r2SCAN+rVV10 predicts that amorphous Zr63Si29Hf8 oxide (remark: a learned potential made the glass) has a mean Born effective charge of hafnium of 4.85 e, a mean Born effective charge of oxygen of -2.29 e, a mean Born effective charge of silicon of 3.62 e and a mean Born effective charge of zirconium of 4.99 e.
r2SCAN predicts that a-Si0.61Al0.39O1.078N0.484 (remark: a learned potential made the glass) has a DC dielectric constant of 6.714.